Computed values

| Crystal | Space group | Case | Method | Remark | Result |
|---|---|---|---|---|---|
| amorphous In-Zn mixed oxide with a molar In-to-Zn ratio of 5:1 | - | O atom (bonded to 3 In and 1 Zn; 3.06 Å from the defect) at interstitial H (charge -1; as H on metal; nearest metals In at 1.8 Å, In at 2.1 Å, In at 2.8 Å, In at 3.1 Å and In at 3.2 Å) | HSE06 on r2SCAN geometries | such values missed their lab check; a learned potential made the glass; usually not the lowest form at this charge | C_Q(¹⁷O) 2.38 MHz |
| Tm-doped polar orthorhombic ZrO2 (Pca2₁) with Tm on 6.25% of cation sites and charge-compensating vacancies on 1.56% of O sites | - | stress-free, single Zr30Tm2O63 special quasirandom structure, collective polarization reversal through the nonpolar tetragonal intermediate | LDA | the same calculation in r2SCAN+rVV10 missed its lab check; real films switch at far lower fields | Ec,int from the path's maximum slope, forward direction 8.7 MV/cm; ideal coercive field from the steepest point of the switching energy profile, backward 8.2 MV/cm |
| silicon-I | - | Ga–Au complex (Ga_{Si}–Au_{Si}), minimum-energy configuration at every charge state | HSE06 | the spin is unsure | transition level ε(−/0) measured from the VBM 0.67 eV; d(ET − EV)/dp, 0/-1 level -4 meV/GPa; pressure coefficient of EC − ε(0/-1) -14 meV/GPa |
| Pd2Si | P-62m | Pt on Si's site, the lowest of the inequivalent sites | PBEsol on r2SCAN geometries | not checked against measurements | defect formation energy of dissolved Pt, chemical potentials fixed by bulk Pt and bulk Si 2.53 eV |
| activated complex [Ti(N(CH3)2)4·SiH2Cl2]‡ of the gas-phase silylation to Ti(N(CH3)2)3(SiHCl2) + HN(CH3)2 | - | singlet channel, step 1 out of 2 | ωB97X-D3(BJ) | - | Ti–N distance (bond broken in the reaction) 2.04 Å; Ti–N Mayer BO (bond cleaved in the reaction) 0.61; H–Si distance (bond broken in the reaction) 1.85 Å; H–Si Mayer BO (bond cleaved in the reaction) 0.78; Ti–Si distance (bond formed in the reaction) 4.22 Å; Mayer bond order of the Ti–Si bond formed in the reaction 0.02 |
| wurtzite CdSe | P63mc | Pd on Cd's site | DD-RSH-CAM | spin-orbit coupling matters here, and is left out; less sure for a partly filled d or f shell | transition level ε(0/+) measured from the VBM 0.37 eV; transition level ε(0/+) measured down from the CBM 1.74 eV; transition level ε(−/0) measured from the VBM 1.39 eV; transition level ε(−/0) measured down from the CBM 0.71 eV |
| wurtzite gallium(III) nitride | No. 186 | Be–As complex (Be_{Ga}–As_{N}), charge 0, spin 1/2, about Cs symmetry, nucleus: Ga with 4 N at 1.97 to 1.98 Å, 3.14 Å from the atom with the most spin | r2SCAN on HSE06 geometries | the isotropic part lacks core polarization; in a test radical the isotropic part was over 25% off the all-electron value | gallium-69 contact hyperfine constant -13.9 MHz; b(⁶⁹Ga) (axial hf term, A∥ = a + 2b) 0.95 MHz |
| an O vacancy with added H and OH near the interface of SiO2 on Si(001) (model 2) | - | 0.8 Å into the Si from interface 1 | HSE06 | one site in one model; shallow levels aren't counted; a lower structure may be missing | charge state of lowest formation energy over the whole Si band gap 0.00 e |
| hydroxylated wurtzite ZnO(0001) (5.6 bridging OH/nm²) | - | Hf atom (bonded to 4 Cl, and to O of the surface) of intact adsorbed HfCl4, coverage = 0.92/nm2 | r2SCAN on r2SCAN+rVV10 geometries | the slab has an unscreened polarization field; a bond of the surface opens; less sure, as electrons probably drifted into a level that the hole pulls down | q_Bader(Hf) with the core hole (hole charge included) 2.42 e; adsorbate Bader electron gain in the core-hole state (overstates charge transfer) 0.39 |
| O interstitial near the amorphous HfO2/amorphous Al2O3 interface | - | site in a-Al2O3 at 1.5 Å from interface no. 1, bound to 2 O in the +2 state and to 2 Al plus 1 Hf in the -2 state | HSE06 | one site in one model; a metastable level; the glass itself may hold the carrier; this method missed its lab check; includes rebonding | unrelaxed trap level (+2 → +1, initial-state geometry) above the valence band top of amorphous HfO2 5.48 eV; relaxation energy after the vertical transition from charge +2 to +1 5.38 eV; configuration coordinate displacement ΔQ for the +2/+1 transition 6.0 amu^½ Å |
| a 4-atom Co cluster on α-cristobalite SiO2(101) with 4.9 Cl per nm² | - | lowest form found, unreacted with the surface | rev-vdW-DF2 | the same calculation in r2SCAN+rVV10 missed its lab check; may include a change of the surface itself; a lower flat form between the capping groups may have been missed; a much lower form may have been missed; rests on an intact structure that is metastable against reacting with the surface; the flat form may be barely stable, or a saddle | energy per atom above the bulk-metal reference 2.77 eV; average binding energy per atom of the supported cluster, free-atom reference (positive = bound) 2.40 eV; splitting energy into 2-atom + 2-atom adsorbed clusters 3.27 eV |
| oxidative addition of HF to Rh(C2H4)2(acac) in the gas phase, giving RhH(C2H4)2(acac)F | - | acac: acetylacetonate | transition-state theory with Eckart tunneling on PBE0-D3(BJ)//ωB97X-D3(BJ) | the same calculation in ωB97M-V missed its lab check on rates; may be far slower at low pressure | log10 k_HPL at 100 °C (k in cm³/molecule/s) -34.4; log10 k_HPL at 200 °C (k in cm³/molecule/s) -29.8; log10 k_HPL at 300 °C (k in cm³/molecule/s) -26.8; log10 k_HPL at 400 °C (k in cm³/molecule/s) -24.7 |
| molybdenum phosphide | No. 187 | Rh atom occupying a Mo lattice site (Rh_{Mo}) | optB86b-vdW on r2SCAN geometries | not checked against measurements | defect formation energy of dissolved Rh, chemical potentials fixed by bulk Rh and bulk Mo 1.15 eV |
| Mo(110)/w-Al0.67Sc0.33N(0001)/Mo(110) capacitor in short circuit | - | 8 cation planes thick, ordered alloy with zigzag chains of the rarer cation, bcc Mo strained to fit the film, abrupt single-domain model, with 1 N removed and 1 O added for each outermost cation at its top interface, polarized toward the top interface | PBEsol on r2SCAN+rVV10 geometries | not checked against measurements; includes any change in the interface's reconstruction | energy change from the stoichiometric interface, relative to N2 and O2 at 0 K, uncorrected -2.69 eV per N replaced |
| bare TiN(100) surface | - | surface Ti atom (bonded to 5 N and H; 0.1 Å below the adsorbate-free surface's top heavy atom) beside the adsorbed product of the step SiH2(NEt2)2 → SiH2(NEt2)* + NEt2*, coverage = 0.86/nm2 | r2SCAN on r2SCAN+rVV10 geometries | the program warned about the relaxation's electronic state; the product may have lower forms | initial-state Bader charge of Ti (no core hole) 1.75 e; q_Bader(Ti) with the core hole (hole charge included) 1.37 e |
| a free-standing (111) film of 6 cation layers cut from polar orthorhombic (Pca21) HfO2 | - | polar axis c, 1×2 cell, with 2 × (OH⁻ added on the positive face and H⁺ added on the negative face), doped with 1 Si for Hf per 90 Å² cell, dopants in the outermost cation layer at the polarization's positive face | PBEsol on r2SCAN+rVV10 geometries | not checked against measurements; sensitive to the arrangement of H | doping-induced shift of the vacuum level at the positive polar face relative to that at the negative polar face 0.19 eV |